DFT results

We ran B3LYP-D4/C-PCM with no outer waters on [Ru(C2H8N2)2(H2O)2]²⁺(aq) (octahedral, singlet, ligand bound by 4 amine N; ligand, in any protonation state: ethylenediamine) and found that its O-H bond length of the most positive H is 0.970 Å, its zero-point energy is 741.6 kJ/mol and its coordination number of Ru is 6.